According to LAK ΔSCF on r²SCAN geometries, an O atom (neighbours Ga at 1.85 Å (which has 4 O), Zn at 1.91 Å (3 O), Zn at 2.06 Å (4 O), Zn at 2.08 Å (3 O); 3.04 Å from the defect) at an O vacancy (charge 0; the missing O was bonded to 1 Ga and 3 Zn; nearest metals Ga at 1.6 Å, Zn at 1.7 Å, Zn at 2.5 Å, Zn at 2.6 Å and Zn at 3.7 Å) in a-InGaZnO4 at a low density of 5.24 g/cm³ (remark: not checked against measurements; a learned potential made the glass) has an O 1s core-level binding energy shift relative to the O average in the defect-free film of 0.57 eV.